DFT results

| formula | symmetry | method | remark | energy of mixing ΔE_mix (reference states: BaTiO3 and SrTiO3, both in space group R3m) [meV per atom] |
|---|---|---|---|---|
| BaSrTi2O6 | R3m | rigid-ion Morse (force field) | doubtful: the cell and its end members may not have kept one structure | 5.881 |